* monoclinic MnK2I2Br2 (C2/m): r²SCAN+U+rVV10 electron effective mass m_n* (density of states) 2.4 m_0, effective DOS N_c (T = 300 K) 9.5e+19 per cm³, CB1–CB2 separation within the CBM spin channel 0.23 eV, valence-band hole effective mass 1.2 m_0, valence band DOS mass 2.8 m_0, N_v at 300 K 1.2e+20 per cm³
* orthorhombic PtCo2Ti6 (Immm): DFT (r2SCAN) ρ × λ (worst axis) 41.8 ×10⁻¹⁶ Ω m²
* orthorhombic NbTiMg (Cmme): DFT (r2SCAN) Ti 3d partial density of states at the Fermi level per eV per Ti atom 1.15, Nb 4d partial density of states at the Fermi level per eV per Nb atom 0.95
* monoclinic K4B10O19H4 (C2/c): DFT (r2SCAN) ratio of bulk modulus to shear modulus 1.76, P-wave velocity V_P 5.24 km s⁻¹, transverse sound velocity 2.98 km s⁻¹, mean sound velocity v_m 3.31 km s⁻¹, Debye temperature θ_D 443 K, minimum lattice thermal conductivity κ_min 1.3 W m-1 K-1
* triclinic MgCu6OF11 (P1): hybrid DFT (HSE06) largest sphere-integrated Cu moment magnitude 0.77 Bohr magnetons
* WAlSi (I4mm): DFT (r2SCAN) imaginary part of the interband dielectric function at 3 eV 11, imaginary part of the interband dielectric function at 5 eV 20
* triclinic MnCa2SbO6 (P-1): r²SCAN+U highest spin moment in any atom-centred sphere 3.35 Bohr magnetons
* cubic AlRhSc2 (F-43m): DFT (r2SCAN) E_hull 89 meV/atom, cohesive energy of the solid 4.98 eV atom⁻¹, density ρ 5.35 g/cm3